compound & symmetry & method & result \\
\hline
LiHf$_2$ZrS$_6$ & P$\bar{3}$1m, no. 162 & DFT (r2SCAN) & ΔH$_f$ -1.79 eV/atom \\
Fe$_2$OsAlGe$_2$ & I4mm, no. 107 & DFT (r2SCAN) & shear modulus 86 GPa; Young's modulus 215 GPa \\
CoAg6Al2 & I4/mmm & DFT (r2SCAN) & density 8.95 g/cm³; decomposition energy ΔE$_d$ (compound minus competing phases) 17 meV per atom; cohesive energy of the solid 3.37 eV/atom; D(E$_F$) 0.25 per eV per atom \\
titanium diphosphate & P2$_1$/c, no. 14 & r²SCAN+rVV10 & atomic volume 12.4 Å³ per atom \\